PBEsol run on Pt3Zn3Sn2 in P-6m2, hexagonal, biaxial ε∥ = +1.5%, (0001) plane finished: (0001) out-of-plane strain = -1.300 %